Simulation summary

Ga2O3 (amorphous), Ga atom (neighbours O at 1.83, 1.84, 1.85 and 1.92 Å; nearest metal Ga at 2.82 Å; 7.32 Å from the defect) at an O vacancy holding one H (charge 0; as H on metal; the missing O was bonded to 3 Ga; nearest metals Ga at 1.8 Å, Ga at 2.3 Å, Ga at 2.8 Å, Ga at 3.1 Å and Ga at 3.6 Å)
functional: DFT-r2SCAN
remark: a learned potential made the glass; this form is never the stable one in HSE06
s-orbital spin population in the atom's PAW sphere: 0.004 electrons
on-site p spin magnetisation within the PAW radius: 0.002 electrons
local d spin magnetization in the PAW sphere: 0.000 electrons

amorphous gallium zinc oxide with an atomic Ga:Zn ratio of 1:2, O atom (neighbours Ga at 1.88 Å (which has 3 O), Zn at 1.95 Å (4 O), Zn at 2.01 Å (4 O), Zn at 2.17 Å (4 O); 3.53 Å from the defect) at an O vacancy holding one H (charge 0; as H on metal; the missing O was bonded to 2 Ga and 1 Zn; nearest metals Zn at 1.6 Å, Ga at 1.9 Å, Ga at 2.1 Å, Zn at 3.1 Å and Zn at 3.5 Å)
functional: HSE06 on r2SCAN geometries
remark: a learned potential made the glass; this form is never the stable one in HSE06
s-orbital spin population in the atom's PAW sphere: 0.007 electrons
on-site p spin magnetisation within the PAW radius: 0.074 electrons

low-density amorphous InGaZnO4 (5.53 g/cm³), O atom (neighbours Zn at 1.89 Å (which has 4 O), In at 2.08 Å (6 O), In at 2.10 Å (5 O); 2.71 Å from the defect) at an O vacancy with one H 2.1 Å away (charge 0; as H on metal; the missing O was bonded to 2 In and 1 Zn; the metals nearest to the vacant site are In at 2.1 Å, In at 2.1 Å, Zn at 2.4 Å, Zn at 3.6 Å and Zn at 3.6 Å)
functional: LAK on r2SCAN geometries
remark: a learned potential made the glass; the structure isn't a minimum in HSE06; it may ionize in a larger cell; this form is never the stable one in HSE06
s-orbital spin population in the atom's PAW sphere: 0.004 electrons
on-site p spin magnetisation within the PAW radius: 0.037 electrons